Q: What does EV93 give for ordered Mg₀.₂₅Hg₀.₂₅Zn₀.₅S (space group I4̄2m)?
A: The orientationally averaged electronic relative permittivity εr,∞ is 5.348, the static refractive index n(0) averaged over directions is 2.312 and the refractive index difference ne − no is 0.021.

Task: estimate the AM05 result for MgSc₂SnO₆ (space group R3).
Answer: orientationally averaged electronic relative permittivity εr,∞ 4.261, static refractive index n(0) averaged over directions 2.064 and refractive index difference ne − no -0.057

Q: What does DFT-PBEsol give for ordered LiIn₀.₅Ga₀.₅Te₂ (space group I4̄)?
A: The orientationally averaged electronic relative permittivity εr,∞ is 7.460 and the static refractive index n(0) averaged over directions is 2.731.

Q: What does r2SCAN+D3(BJ)-ATM give for La₂YCu₃O₆ (space group C2/m)?
A: The orientationally averaged electronic relative permittivity εr,∞ is 4.608 and the static refractive index n(0) averaged over directions is 2.147.

Q: What does DFT-PBEsol give for CaSiAs2 (space group I-42d) (remark: doubtful)?
A: The orientationally averaged electronic relative permittivity εr,∞ is 11.84 and the static refractive index n(0) averaged over directions is 3.441.

Q: What does DFT (r2SCAN) give for AcSeBr (space group P4/nmm)?
A: The orientationally averaged electronic relative permittivity εr,∞ is 4.717, the static refractive index n(0) averaged over directions is 2.172 and the refractive index difference ne − no is -0.123.

Task: estimate the LDA+U result for ZnSiO₃ ilmenite.
Answer: orientationally averaged electronic relative permittivity εr,∞ 3.701, static refractive index n(0) averaged over directions 1.924 and refractive index difference ne − no 0.032
Experimentally, ZnSiO3 (amorphous) has a refractive index of 1.65 (at 589 nm).

Q: What does DFT (LDA) give for ordered Si₀.₇₅Ge₀.₂₅N (space group Pm)?
A: The orientationally averaged electronic relative permittivity εr,∞ is 5.497 and the static refractive index n(0) averaged over directions is 2.345.